Compound & Symmetry & System & Method & Remark & Result \\
\hline
Cu3Au-type Pt$_3$In & - & Hg$_\text{In}$, 1/8 substitution & HSE06 & - & average DOS within approximately ±0.4 eV of the Fermi level 0.590 states/eV per atom \\
SrMg$_3$Ag$_2$ & P6/mmm, hexagonal & - & r2SCAN & - & average DOS within approximately ±0.4 eV of the Fermi level 0.487 states/eV per atom \\
CaMg$_2$Pt$_9$ & R$\bar{3}$m, rhombohedral & V$_\text{Mg}^{×}$, calculated in a cell of 36 atoms & PBEsol & doubtful: it relaxed to a cell whose proportions differ from the given one's by over 8% & average DOS within approximately ±0.4 eV of the Fermi level 0.613 states/eV per atom \\
Zr$_6$ZnSb$_2$ & P31m, trigonal & V$_\text{Zr}^{×}$ (11-fold site), calculated in a cell of 27 atoms & optPBE-vdW & - & average DOS within approximately ±0.4 eV of the Fermi level 0.937 states/eV per atom \\
Ta2W & C2/m & - & WC & - & average DOS within approximately ±0.4 eV of the Fermi level 0.937 states/eV per atom \\
Sc$_6$Al$_2$CN & I4/mmm, tetragonal & - & vdW-DF3-opt2 & - & average DOS within approximately ±0.4 eV of the Fermi level 0.364 states/eV per atom \\
SrLa$_3$Al$_8$ & Cm, monoclinic & - & AM05 & - & average DOS within approximately ±0.4 eV of the Fermi level 0.571 states/eV per atom \\
AlB2-type ZrB2 & P6/mmm & Ga substituting for Zr, 1 in 8 & r2SCAN & - & average DOS within approximately ±0.4 eV of the Fermi level 0.099 states/eV per atom \\
TiCu4ZnAl2 & P4/mmm & neutral Al-on-Zn antisite, 32-atom cell & r²SCAN+D3(BJ)-ATM & - & average DOS within approximately ±0.4 eV of the Fermi level 0.377 states/eV per atom \\
La$_6$Sb$_5$Se & C2/m, monoclinic & K$_\text{La}$ (site 1 of 2), 1/18 substitution & BEEF-vdW & - & average DOS within approximately ±0.4 eV of the Fermi level 0.204 states/eV per atom \\
FeCu$_4$Pd$_4$ & I4/mmm, tetragonal & - & PBEsol & - & average DOS within approximately ±0.4 eV of the Fermi level 0.611 states/eV per atom; spin polarisation of the electronic states near the Fermi level -44.04 %; largest local spin magnetic moment μ$_{spin}$ 3.125 Bohr magnetons \\
Ca$_3$Cu$_3$Zn$_8$ & C2/m, monoclinic & V$_\text{Cu}^{×}$ (4-fold site), calculated in a cell of 28 atoms & HSE12s & - & average DOS within approximately ±0.4 eV of the Fermi level 0.340 states/eV per atom \\